First-principles data

Zn substituting for Ru in Ba2LaRuO6 in R-3 (1 in 4) was studied in r2SCAN (remark: not the ground state), where its substitution energy equals 4.0 eV.
Within r²SCAN+rVV10, Au substituting for Ge in Y5Ge3 in P63/mcm (1 in 12) is found to have a substitution energy of 1.0 eV.